{"formula": "ordered In0.5Ga0.5Bi", "sg": "#156", "xc": "DFT-PBEsol", "formation energy [eV/atom]": 0.09}
{"formula": "zinc silicon diphosphide", "sg": "#115", "xc": "PET-MAD-S 1.6 (machine-learned potential)", "volume [Å³/atom]": 18.9}
{"formula": "PbSn2Si", "sg": "#187", "case": "-2% [0001] uniaxial strain", "xc": "DFT-r2SCAN", "lowest optical phonon at the zone centre (negative if imaginary) [cm⁻¹]": 18.49}
{"formula": "Al4BiAsSb2", "sg": "R3m", "xc": "r²SCAN+D3(BJ)", "hole mass (harmonic mean over directions) [m_e]": 0.158}
{"formula": "SnTaHfSe6", "sg": "#156", "xc": "DFT (LDA)", "volume [Å³/atom]": 22.7}
{"formula": "Co5PtCu6", "sg": "P-62m", "xc": "DFT-HSE06", "remark": "doubtful", "formation energy [eV/atom]": -0.05}
{"formula": "RhAuSe2", "sg": "#166", "xc": "DFT-HSE06", "formation energy [eV/atom]": -0.50}
{"formula": "HfZr2TiN4", "sg": "Pmmm", "xc": "PBEsol+SOC", "density of states within about 0.2 eV of the Fermi level [states/eV per atom]": 0.353}
{"formula": "CdBeSi2As4", "sg": "#82", "case": "-2.25% [001] uniaxial strain", "xc": "DFT-PBEsol", "remark": "without LO-TO splitting", "highest zone-center phonon [cm-1]": 476}
{"formula": "Ag5MgSr", "sg": "#119", "xc": "DFT-HSE06", "bulk modulus [GPa]": 56}
{"formula": "SnCuAu2Sr", "sg": "#119", "xc": "DFT-PBEsol", "lowest optical phonon at the zone centre (negative if imaginary) [cm⁻¹]": 45.83}
{"formula": "zirconium(IV) molybdate", "sg": "#12", "case": "shear strain of +3.38% between the [100] and [010] directions", "xc": "DD-r²SCANH", "calculated band gap [eV]": 5.35}